Simulation summary

Formula  Symmetry  System  Theory  Remark  Result
Si vacancy with added H near the interface of pseudomorphic Si0.75Ge0.25 on Si(001)  -  z = 3.4 Å into Si, with z = 0 at interface 1  HSE  one site in one model; not checked against measurements  H binding energy at fixed charge state q = +1 (free-atom reference, positive = bound) 3.08 eV; H binding energy at fixed charge state q = -1 (free-atom reference, positive = bound) 3.00 eV; H binding energy at fixed charge state q = -2 (free-atom reference, positive = bound) 2.66 eV; E_bind(H) (isolated-atom reference, exothermic positive, EF = E_CBM of Si0.75Ge0.25) 2.70 eV
transition state of the gas-phase protolysis SiH(CH3)2(N(CH3)2) + H2 → SiH2(CH3)(N(CH3)2) + CH4  -  S = 0 pathway  ωB97X-D3(BJ)  -  d(Si–C) of the breaking bond 2.18 Å; Mayer bond order of the breaking Si–C bond 0.58; breaking H–H bond length 1.10 Å; Mayer bond index of the cleaving H–H bond 0.35; distance between the Si and H atoms of the bond being made 1.75 Å; Si–H Mayer bond order (forming bond) 0.41
a single Mo adatom on Al(111) with W in a quarter of its top layer  -  -  r²SCAN+rVV10  not checked against measurements; a lower route may have been missed; the adatom is partly embedded, or the surface buckles under it; the added element's arrangement is assumed  hopping diffusion barrier E_hop along the lowest-barrier direction 1.704 eV; energy barrier for the exchange mechanism with a surface atom 0.866 eV
diamond cubic Si  Fd-3m  Bi on Si's site next to a vacancy of Si, charge 0, spin 1/2, about Cs symmetry, nucleus: Si with 4 Si at 2.36 Å, 3.83 Å from the atom with the most spin, mean of 2 alike  r²SCAN on HSE06 geometries  the ground state is unsure; may be spin-contaminated; the isotropic part lacks core polarization  ²⁹Si isotropic hyperfine coupling constant -25.7 MHz; anisotropic part b of the silicon-29 hyperfine interaction (where A∥ = a + 2b) -4.34 MHz
hydroxylated α-cristobalite SiO2(101) (single silanols, 4.9 OH/nm²)  -  reaction In-O-H* + InMe3 → In-O-InMe2* + CH4 (next cycle's ligand exchange; following O-H* + InMe3 → O-InMe2* + CH4 and then O-InMe2* + H2O → O-InMe(OH)* + CH4 and then O-InMe(OH)* + H2O → O-In(OH)2* + CH4; the grafted In is bonded to one O and one OH of the surface), simulation box cross-sectional area: 1.63 nm2  r²SCAN+rVV10  this method missed its lab check on barriers; the reference surface relaxed to a lower form; the starting fragment isn't quite the equation's  reaction barrier with respect to the adsorbed initial state 0.70 eV; transition state energy ETS referenced to the non-interacting reactants -0.14 eV; maximum rise in energy from any state to a later one on the full reaction and desorption profile 0.70 eV
the aqueous cleavage of the Zr-O bond of ZrF3-OSi(OH)3 (a cluster model of a silicate of Zr) by HF with H3O⁺  -  3 further explicit waters, etchant at 1 mol/L, its parts already together, a path on which the metal first binds the new group  ωB97M-V/C-PCM//B3LYP-D4  this method missed its lab check; in ωB97M-V/SMD it lies below a neighboring minimum, so is no barrier from that side; includes the metal's uptake of water; the metal may hold too few waters; forms with a further bridge, which can be much lower, were left out  relative Gibbs energy of TS2 (hydrogen transfer, 25 °C, separated reactants as zero) -51.4 kJ mol⁻¹
Mo (molybdenum)  Im-3m, No. 229  C_i-H_i defect pair, supercell of 108 sites, pair distance 3.92 Å, 1 shared host neighbour, C with 6 and H with 4 neighbouring Mo  r²SCAN  not checked against measurements; the interaction reaches far, so further shells and periodic images may matter  binding energy (positive for attraction) 0.098 eV
freestanding corundum-type Al2O3 (α phase, R-3c) nanosheet with (01-12) faces and a thickness of 8 cation layers  -  bare (2×2) cell, 1 La_Al per 97 Å², dopants in the outermost cation layer, indexed on a 4.8 × 4.8 × 13.0 Å cell  r²SCAN+rVV10  not checked against measurements  effective coordination number averaged over La sites 3.8; average bond length d_avg at the La site 2.262 Å; average Bader charge on the lanthanum atoms 2.12 e; mean bond-vector change far from the dopant atoms 0.00 Å
rutile (titanium dioxide)  -  Pd atom occupying a Ti lattice site, charge +2, spin 1, about Cs symmetry, nucleus: Pd with 6 O at 1.94 to 1.97 Å, part of the defect, 1.94 Å from the atom with the most spin  PBEsol on HSE06 geometries  a lower, rearranged state exists  spin density integrated over the atom's Voronoi cell 0.256 electrons
monoclinic zirconia  P21/c, No. 14  complex formed by a C atom occupying an O lattice site and a Ca atom occupying a Zr lattice site, charge -1, spin 1/2, on the O site with 3 Zr at a mean 2.09 Å, about C1 symmetry, nucleus: Zr with 7 O at 2.05 to 2.27 Å, 3.13 Å from the atom with the most spin  HSE  the isotropic part lacks core polarization  anisotropic component (A∥ − A_iso)/2 of the ⁹¹Zr hyperfine tensor -2.10 MHz
bare Ru(0001)  -  C atom (bonded to O and Co, and to 3 Ru of the surface) of intact adsorbed Co(CO)3(NO), coverage 0.99 per nm²  r²SCAN on r²SCAN+rVV10 geometries  partly dissociated, with a bond stretched by over 18%  C Bader charge (ground state) 0.57 e; Bader charge on core-ionised C, counting the hole's positive charge -0.14 e; increase in the adsorbate's Bader electron population with the core hole (an overestimate of the charge transfer) 1.06
(001) surface of SnF4  -  reaction Sn(CF3COO)* + F* + CF3COOH(g) → Sn(CF3COO)2* + HF(g) at a top Sn atom (originally bonded to 6 F), periodic surface cell, 1.65 nm² in area  ωB97M-V//r²SCAN+rVV10  not checked against measurements; a state may be metastable  ΔE_rxn for the ligand-uptake step 0.53 eV
Si3H8* splitting into SiH3SiH2* and SiH3* on the (112) facet of tetragonal WSi2, Si-terminated, with 12.9 O per nm² preadsorbed  -  slab area 1.24 × 10⁻¹⁴ cm² per cell  harmonic transition-state theory on r²SCAN+rVV10//rev-vdW-DF2  the same calculation in rev-vdW-DF2 missed its lab check on clean surfaces' barriers; the surface itself rearranges; the layer rearranges into a higher form than its reference, and a lower one may exist; may include a further rebuilding of the surface; a lower path may have been missed; no saddle, and the path may rise further  log10(k_rev/s⁻¹) at 300 °C, per site at unit coverages -10.5; base-10 logarithm of the reaction probability per incident gas molecule at 300 °C, if not blocked by the layer -24.3
clean α-Al2O3(0001) slab  -  Al atom (bonded to 3 N, and to 3 O of the surface) of intact adsorbed Al(NMe2)3, coverage = 0.73/nm2  HSE06 ΔSCF on r²SCAN+rVV10 geometries  its lab check passed, but had no case like this; partly dissociated, with a bond stretched by over 18%  Al 2p3/2 chemical shift referenced to the substrate's own Al 2p3/2 line 1.21 eV
BN  F-43m  Co on B's site, net spin 1 μB at charge +1 and 2 μB at charge 0  HSE  -  transition level ε(+/0) measured from the VBM 1.01 eV; transition level ε(+/0) measured down from the CBM 4.78 eV
near-interface arsenic vacancy in the HfO2/In-terminated InAs(001) stack  -  8.1 Å deep in InAs, measured from interface 1 (upper cation-terminated (001) face of InAs against HfO2), 4 In neighbours  HSE  one site in one model; this method missed its lab check  isotropic In-115 hyperfine coupling constant of the atom with the largest spin density, charge state +2 1632.8 MHz
zinc-blende GaAs  F-43m  Ga on As's site next to a vacancy of As, charge 0, spin 1/2, about C1 symmetry, nucleus: Ga with 1 Ga at 2.41 Å and 3 As at 2.45 to 2.50 Å, 2.41 Å from the atom with the most spin  HSE  rough, as it's sensitive to the k-mesh; the isotropic part lacks core polarization  ⁶⁹Ga A-tensor eigenvalue of least magnitude 37.7 MHz; middle principal value of A(⁶⁹Ga) by magnitude 39.3 MHz; ⁶⁹Ga principal hyperfine coupling constant (largest in magnitude) 55.8 MHz
cubic boron arsenide  F-43m, No. 216  interstitial Be (Be_i) diffusion, path: the lowest for long-range travel, charge +2  GGA-PBEsol  not checked against measurements  E_mig 1.26 eV; migration volume (positive if pressure raises the barrier) 2.4 Å3; ∂Em/∂ε_biax in the (001) plane, tensile strain positive -32 meV/%; smallest signed change in migration barrier per unit tensile strain over all orientations, uniaxial stress along [110] -25 meV/%; max. dE_m/dε over orientations (uniaxial stress ∥ [110], tensile ε > 0) -6 meV/%
extra Tl atom in FSG dielectric (SiOF) (7% F)  -  total charge +1, EF halfway between the band edges, sample mean over cells with the metal at each cell's lowest-energy site  DD-PBE0 on r²SCAN geometries  not checked against measurements; the glass is a bond-switching model  solution energy relative to a free Tl atom -2.68 eV
4H-silicon carbide  -  complex formed by a C-on-Si antisite defect and a native C interstitial, 4H polytype, charge -1, spin 1/2, on the quasi-cubic site of Si, about Cs symmetry, nucleus: Si with 4 C at 1.88 Å, 2.72 Å from the atom with the most spin, mean of 2 alike  PBEsol on HSE06 geometries  -  spin density integrated over the atom's Voronoi cell 0.031 electrons
α-AlF3 (11-20)  -  reaction Al(Me2amd)2* + F* + H(Me2amd)(g) → Al(Me2amd)3* + HF(g) (Me2amd = N,N'-dimethylacetamidinate) at a top Al atom (originally bonded to 5 F), periodic surface cell, 1.39 nm² in area  HSE06-D3(BJ)//r²SCAN+rVV10  not checked against measurements; a state may be metastable  ΔE_rxn for the ligand-uptake step 1.67 eV
Ga dangling bond (backed by two As and one O) with added NH2 near the interface of Al2O3 on Ga-terminated GaAs(001)  -  0.7 Å into the GaAs from interface 1, its upper cation-terminated (001) face against Al2O3  HSE  one site in one model; the site was built around H, so may be tight; a lower structure may be missing; the passivant also bonds to other atoms; not checked against measurements  E_bind (>0 = bound) relative to free NH2•, charge 0 before and after 3.79 eV; binding energy (bound if positive) w.r.t. the free NH2 radical, p-type limit with EF at the VBM of GaAs 2.64 eV; ΔEb (positive if bound) vs. free •NH2, EF = (E_VBM + E_CBM)/2 of GaAs 3.27 eV; binding energy (bound if positive) w.r.t. the free NH2 radical, n-type limit with EF at the CBM of GaAs 3.66 eV
amorphous In-Ga-Zn-O (In:Ga:Zn = 2:3:1)  -  Ga atom (bonded to 4 O; 3.73 Å from the defect) at an O vacancy (charge 0; the missing O was bonded to 1 In and 2 Ga; nearest metals Ga at 1.7 Å, Ga at 1.8 Å, In at 2.6 Å, In at 3.2 Å and Zn at 3.5 Å)  r²SCAN  such values missed their lab check; a learned potential made the glass  ⁷¹Ga C_Q 16.0 MHz; EFG asymmetry parameter η 0.50
gas-phase proton-transfer reaction BBr(OCH3)2 + CH3OH → B(OCH3)3 + HBr  -  -  transition-state theory with Eckart tunneling on PBE0-D3(BJ)//ωB97X-D3(BJ)  the same calculation in ωB97M-V missed its lab check on rates; overstated, as the saddle lies below the reactants  log10 of the high-pressure-limit rate constant (cm³ molecule⁻¹ s⁻¹) at 100 °C -15.8; log10 of the high-pressure-limit rate constant (cm³ molecule⁻¹ s⁻¹) at 200 °C -15.7; log10 of the high-pressure-limit rate constant (cm³ molecule⁻¹ s⁻¹) at 300 °C -15.5; log10 of the high-pressure-limit rate constant (cm³ molecule⁻¹ s⁻¹) at 400 °C -15.4
gas-phase ion-pair formation e⁻ + S(NHMe)(NEtMe) → S(NEtMe)⁻ + NHMe⁺ (rearranged) + e⁻  -  -  B2GP-PLYP-D3(BJ)//ωB97X-D3(BJ)  not checked against measurements  minimum energy thermochemically required for the reaction at 0 K 6.97 eV
RhCl3 adsorbed on Rh(111) with an Si precoverage of 9.9 nm⁻²  -  slab area 1.01 × 10⁻¹⁴ cm² per cell  rev-vdW-DF2  a bond is so stretched that an adsorbate may be little more than its pieces; it may split as it lands  adsorbate net charge from Bader charge analysis -2.66 e; ΔΦ_ads -0.10 eV; highest harmonic wavenumber of the adsorbate 297 cm-1
Nb3Al (triniobium aluminide)  Pm-3n, No. 223  unsupported (100) film with a thickness of 0.72 nm, made, transport at 300 K along the in-plane <100> axis of higher resistivity, slab of 5 atomic layers ending in Al/Nb planes on both sides  PBEsol + non-self-consistent spin-orbit coupling on rescaled r²SCAN geometries  not checked against measurements; functionals differ widely on its moments  ballistic electrical conductance per unit transverse length 5.08 G₀/nm; G_ballistic/A 0.555 ×10¹⁵ S/m²; ballistic conductance per area normalized to the bulk value 0.614; electrical conductivity normalized to the bulk value for the same constant relaxation time 0.537
the gas-phase oxidative addition Ir(CH2CHCH2)(CO)3 + CH4 → IrH(CH2CHCH2)(CH3)(CO)3  -  -  ωB97M-V//ωB97X-D3(BJ)  -  Eckart tunneling correction factor for the highest transition state at 100 °C 1.9; Eckart tunneling correction factor for the highest transition state at 200 °C 1.5; Eckart tunneling correction factor for the highest transition state at 300 °C 1.3; Eckart tunneling correction factor for the highest transition state at 400 °C 1.2
adsorbed CHCO on Ir(100)  -  -  optB88-vdW//rev-vdW-DF2  the same calculation in rev-vdW-DF2 missed its lab check  formation energy E_f with respect to gaseous CH4, H2O and H2 1.97 eV
fluorite calcium fluoride  -  interstitial Zn (Zn_i) diffusion, path: the lowest for long-range travel, charge +2  HSE  a rival form or path lies close; not checked against measurements  migration volume (positive if pressure raises the barrier) 11.9 Å3; dE_m/dε for in-plane biaxial strain, (001) plane (ε > 0 in tension, min. over orientations) -112 meV/%; highest slope of migration energy vs. tensile biaxial strain in the (001) plane among hop orientations -81 meV/%; smallest signed change in migration barrier per unit tensile strain over all orientations, uniaxial stress along [110] -51 meV/%; max. dE_m/dε over orientations (uniaxial stress ∥ [110], tensile ε > 0) 9 meV/%
a rearranged form of bare C54-TiSi2(001), after adsorbing 0.6 S per nm²  -  1.57 nm² cell  rev-vdW-DF2//r²SCAN+rVV10  a rebuilt layer, which a real surface needn't reach  work function 4.62 eV; change in surface work function compared with the surface before modification 0.03 eV
hexagonal La2O3(0001), clean at the outset, after O→Cl exchange of 1.7 O per nm² with 2 Cl per O removed  -  periodic surface cell, 1.20 nm² in area  RPBE//r²SCAN+rVV10  -  ΔV_vac relative to the unmodified surface, referenced to the bulk-like potential in the slab interior 1.24 eV